crystal; symmetry; functional; result
In2Pd3Ce; Pnma, orthorhombic; DFT (r2SCAN); "electrons per atom (filled shells, In 5s) 1.1; band centre from the Fermi level (filled shells, In 5s) -6.07 eV; electrons per atom (filled shells, In 5p) 2.0; band centre from the Fermi level (filled shells, In 5p) -2.95 eV"
C12H11F3N6; P-1, triclinic; r2SCAN+rVV10; "electrons per atom (filled shells, C 2p) 2.6; band centre from the valence band top (filled shells, C 2p) -4.90 eV; electrons per atom (filled shells, H 1s) 0.7; band centre from the valence band top (filled shells, H 1s) -5.20 eV; electrons per atom (filled shells, N 2p) 3.4; band centre from the valence band top (filled shells, N 2p) -3.60 eV"
SnPt3Sb5; P2/m, monoclinic; DFT (r2SCAN); "electrons per atom (filled shells, Pt 5d) 9.0; band centre from the Fermi level (filled shells, Pt 5d) -4.08 eV; electrons per atom (filled shells, Sn 5s) 1.6; band centre from the Fermi level (filled shells, Sn 5s) -7.20 eV; electrons per atom (filled shells, Sn 5p) 2.5; band centre from the Fermi level (filled shells, Sn 5p) -3.12 eV"
C7H8BrNO2S; P21/c; r2SCAN+rVV10; "electrons per atom (filled shells, C 2p) 2.9; band centre from the valence band top (filled shells, C 2p) -4.86 eV; electrons per atom (filled shells, H 1s) 0.6; band centre from the valence band top (filled shells, H 1s) -6.03 eV; electrons per atom (filled shells, O 2p) 4.8; band centre from the valence band top (filled shells, O 2p) -3.80 eV"
AgLaO3; Pbcm, orthorhombic; DFT (r2SCAN); "electrons per atom (filled shells, Ag 4d) 9.0; band centre from the valence band top (filled shells, Ag 4d) -4.18 eV; electrons per atom (filled shells, La 5d) 1.1; band centre from the valence band top (filled shells, La 5d) -2.34 eV; electrons per atom (filled shells, La 4f) 0.2; band centre from the valence band top (filled shells, La 4f) -1.19 eV"
BiAgSCl2; Cmcm, orthorhombic; DFT (r2SCAN); "electrons per atom (filled shells, Ag 4d) 9.8; band centre from the valence band top (filled shells, Ag 4d) -2.74 eV; electrons per atom (filled shells, Bi 6s) 2.0; band centre from the valence band top (filled shells, Bi 6s) -10.51 eV; electrons per atom (filled shells, Bi 6p) 2.0; electrons per atom (filled shells, S 3p) 4.7"
C4H5AgN4O3; P21; r2SCAN+rVV10; "electrons per atom (filled shells, Ag 4d) 9.8; band centre from the valence band top (filled shells, Ag 4d) -2.07 eV; electrons per atom (filled shells, C 2p) 2.4; band centre from the valence band top (filled shells, C 2p) -5.73 eV; electrons per atom (filled shells, O 2p) 4.5; band centre from the valence band top (filled shells, O 2p) -3.80 eV"
K3MnBr5; I4/mcm; r2SCAN+U+rVV10; "electrons per atom (filled shells, K 3p) 6.0; band centre from the valence band top (filled shells, K 3p) -12.45 eV; electrons per atom (filled shells, Mn 3d) 5.2; band centre from the valence band top (filled shells, Mn 3d) -3.15 eV; electrons per atom (filled shells, Br 4p) 5.7; band centre from the valence band top (filled shells, Br 4p) -1.58 eV"
Ag2PdMg6; P-3m1, trigonal; DFT (r2SCAN); "electrons per atom (filled shells, Pd 4d) 9.7; band centre from the Fermi level (filled shells, Pd 4d) -3.01 eV; electrons per atom (filled shells, Ag 4d) 9.9; band centre from the Fermi level (filled shells, Ag 4d) -5.42 eV"
Sn2AgBaS4; Cmcm, orthorhombic; r2SCAN+rVV10; "electrons per atom (filled shells, Ag 4d) 9.7; band centre from the Fermi level (filled shells, Ag 4d) -4.23 eV; electrons per atom (filled shells, Ba 5p) 6.0; band centre from the Fermi level (filled shells, Ba 5p) -13.12 eV; electrons per atom (filled shells, Sn 5s) 1.7; band centre from the Fermi level (filled shells, Sn 5s) -5.89 eV"
Rh3Th7; P63mc, hexagonal; DFT (r2SCAN); "electrons per atom (filled shells, Th 6d) 2.8; band centre from the Fermi level (filled shells, Th 6d) -1.88 eV; electrons per atom (filled shells, Th 5f) 0.5; band centre from the Fermi level (filled shells, Th 5f) -1.56 eV; electrons per atom (filled shells, Rh 4d) 8.2; band centre from the Fermi level (filled shells, Rh 4d) -3.14 eV"
Sr3SbAs2; P-62m, hexagonal; r2SCAN+rVV10; "electrons per atom (filled shells, As 4p) 4.4; band centre from the valence band top (filled shells, As 4p) -1.99 eV"
InAu4Ag3; I4/mmm, tetragonal; DFT (r2SCAN); "electrons per atom (filled shells, Ag 4d) 9.9; band centre from the Fermi level (filled shells, Ag 4d) -4.74 eV; electrons per atom (filled shells, Au 5d) 9.7; band centre from the Fermi level (filled shells, Au 5d) -4.52 eV; electrons per atom (filled shells, In 5s) 1.4; band centre from the Fermi level (filled shells, In 5s) -6.05 eV"
CrFeCs2S4; Fddd, orthorhombic; r2SCAN+rVV10; "electrons per atom (filled shells, S 3p) 4.8; band centre from the valence band top (filled shells, S 3p) -2.97 eV"
NiY6Sb2; P-62m, hexagonal; r2SCAN+rVV10; "electrons per atom (filled shells, Y 4d) 2.1; band centre from the Fermi level (filled shells, Y 4d) -1.75 eV; electrons per atom (filled shells, Ni 3d) 8.8; band centre from the Fermi level (filled shells, Ni 3d) -1.96 eV; electrons per atom (filled shells, Sb 5s) 1.5; band centre from the Fermi level (filled shells, Sb 5s) -9.91 eV"
Cr5B3; I4/mcm, tetragonal; DFT (r2SCAN); "electrons per atom (filled shells, Cr 3d) 5.1; band centre from the Fermi level (filled shells, Cr 3d) -2.87 eV; electrons per atom (filled shells, B 2p) 2.6; band centre from the Fermi level (filled shells, B 2p) -4.55 eV"
C15H11CrNO3; P-1, triclinic; r2SCAN+rVV10; "electrons per atom (filled shells, N 2p) 3.6; band centre from the valence band top (filled shells, N 2p) -3.94 eV; electrons per atom (filled shells, H 1s) 0.7; band centre from the valence band top (filled shells, H 1s) -6.39 eV; electrons per atom (filled shells, Cr 3d) 5.3; band centre from the valence band top (filled shells, Cr 3d) -1.34 eV"
Rh4SiSb3; Pm; DFT (r2SCAN); "electrons per atom (filled shells, Sb 5p) 3.1; band centre from the Fermi level (filled shells, Sb 5p) -4.41 eV"
SnZnKTe3; P21/m, monoclinic; r2SCAN+rVV10; "electrons per atom (filled shells, K 3p) 6.0; band centre from the Fermi level (filled shells, K 3p) -14.49 eV; electrons per atom (filled shells, Zn 3d) 10; band centre from the Fermi level (filled shells, Zn 3d) -7.25 eV; electrons per atom (filled shells, Sn 5s) 1.7; band centre from the Fermi level (filled shells, Sn 5s) -6.54 eV"
Fe2NiGa; I4/mmm; DFT (r2SCAN); "electrons per atom (filled shells, Fe 3d) 6.7; band centre from the Fermi level (filled shells, Fe 3d) -2.76 eV; electrons per atom (filled shells, Ni 3d) 8.9; band centre from the Fermi level (filled shells, Ni 3d) -2.03 eV; electrons per atom (filled shells, Ga 4s) 1.3; band centre from the Fermi level (filled shells, Ga 4s) -7.59 eV"
In3Pd2Ru; P4/mmm, tetragonal; DFT (r2SCAN); "electrons per atom (filled shells, In 5p) 2.0; band centre from the Fermi level (filled shells, In 5p) -3.87 eV"
PbRbPSe4; P21/m, monoclinic; r2SCAN+rVV10; "electrons per atom (filled shells, Rb 4p) 6.0; band centre from the valence band top (filled shells, Rb 4p) -10.52 eV; electrons per atom (filled shells, Pb 6s) 2.0; band centre from the valence band top (filled shells, Pb 6s) -6.80 eV; electrons per atom (filled shells, Pb 6p) 1.5; electrons per atom (filled shells, P 3p) 2.9"
C24H21F2NO3; P1, triclinic; r2SCAN+rVV10; "electrons per atom (filled shells, C 2p) 2.8; band centre from the valence band top (filled shells, C 2p) -4.95 eV; electrons per atom (filled shells, H 1s) 0.7; band centre from the valence band top (filled shells, H 1s) -5.80 eV; electrons per atom (filled shells, O 2p) 4.6; band centre from the valence band top (filled shells, O 2p) -4.10 eV"
RhLaH2; P4/mmm, tetragonal; DFT (r2SCAN); "electrons per atom (filled shells, La 5d) 2.0; band centre from the Fermi level (filled shells, La 5d) -3.24 eV; electrons per atom (filled shells, La 4f) 0.2; band centre from the Fermi level (filled shells, La 4f) -2.48 eV; electrons per atom (filled shells, Rh 4d) 8.4; band centre from the Fermi level (filled shells, Rh 4d) -2.56 eV"
SnRuSc; I4/mmm, tetragonal; DFT (r2SCAN); "electrons per atom (filled shells, Sc 3d) 1.7; band centre from the Fermi level (filled shells, Sc 3d) -2.03 eV; electrons per atom (filled shells, Ru 4d) 7.5; band centre from the Fermi level (filled shells, Ru 4d) -2.18 eV; electrons per atom (filled shells, Sn 5s) 1.4; band centre from the Fermi level (filled shells, Sn 5s) -7.59 eV"
VCrSc2O6; R3, rhombohedral; r2SCAN+U; "electrons per atom (filled shells, Sc 3d) 1.2; band centre from the valence band top (filled shells, Sc 3d) -4.39 eV; electrons per atom (filled shells, Cr 3d) 4.1; band centre from the valence band top (filled shells, Cr 3d) -2.91 eV; electrons per atom (filled shells, V 3d) 3.1; band centre from the valence band top (filled shells, V 3d) -2.23 eV"
Na2Rb2P2Se6; C2/m, monoclinic; r2SCAN+rVV10; "electrons per atom (filled shells, Rb 4p) 6.0; band centre from the valence band top (filled shells, Rb 4p) -10.86 eV; electrons per atom (filled shells, P 3p) 3.0; electrons per atom (filled shells, Se 4p) 4.7; band centre from the valence band top (filled shells, Se 4p) -1.74 eV"
In3La4Si; Pmm2, orthorhombic; DFT (r2SCAN); "electrons per atom (filled shells, La 5d) 2.0; band centre from the Fermi level (filled shells, La 5d) -1.40 eV; electrons per atom (filled shells, La 4f) 0.1; band centre from the Fermi level (filled shells, La 4f) -1.03 eV; electrons per atom (filled shells, In 5s) 1.1; band centre from the Fermi level (filled shells, In 5s) -5.27 eV"
Mn7NaO12; Im-3, cubic; r2SCAN+U; "electrons per atom (filled shells, Mn 3d) 4.9; band centre from the Fermi level (filled shells, Mn 3d) -4.65 eV; electrons per atom (filled shells, O 2p) 5.0; band centre from the Fermi level (filled shells, O 2p) -4.17 eV"
GaAgLiBr5; C2/c, monoclinic; r2SCAN+rVV10; "electrons per atom (filled shells, Ag 4d) 9.9; band centre from the valence band top (filled shells, Ag 4d) -1.82 eV; electrons per atom (filled shells, Ga 4s) 1.0; band centre from the valence band top (filled shells, Ga 4s) -7.69 eV; electrons per atom (filled shells, Ga 4p) 1.6; electrons per atom (filled shells, Br 4p) 5.4"
Ba2Zn4In3Ga; P-4m2; DFT (r2SCAN); "electrons per atom (filled shells, Ba 5p) 6.0; band centre from the Fermi level (filled shells, Ba 5p) -13.53 eV; electrons per atom (filled shells, Zn 3d) 10; band centre from the Fermi level (filled shells, Zn 3d) -7.31 eV; electrons per atom (filled shells, In 5s) 1.6; band centre from the Fermi level (filled shells, In 5s) -5.39 eV"
Na2TlOsBr8; P2/m; r2SCAN+rVV10; "electrons per atom (filled shells, Tl 6s) 1.4; band centre from the valence band top (filled shells, Tl 6s) -6.24 eV; electrons per atom (filled shells, Tl 6p) 1.3; electrons per atom (filled shells, Os 5d) 6.5; band centre from the valence band top (filled shells, Os 5d) -2.72 eV; electrons per atom (filled shells, Br 4p) 5.3"